{"compound": "an extra Ir atom in amorphous Si4O5N2", "system": "charge 0, mean over cells' lowest sites", "method": "r2SCAN", "remark": "this method missed its lab check; a learned potential made the glass", "distance from Ir to its nearest atom [Å]": 1.94}
{"compound": "additional Ir atom in BPSG containing three B and two P atoms for every 14 Si atoms", "system": "q = +2, ensemble mean over amorphous models, lowest-energy site in each", "method": "r2SCAN", "remark": "this method missed its lab check; the glass is a bond-switching model", "distance from Ir to its nearest atom [Å]": 1.98}
{"compound": "additional iridium atom in the amorphous Ga₂O₃ matrix", "system": "q = -1, ensemble mean over amorphous models, lowest-energy site in each", "method": "r2SCAN", "remark": "this method missed its lab check; a learned potential made the glass; charge or spin leaves the guest in some cells", "distance from Ir to its nearest atom [Å]": 1.98}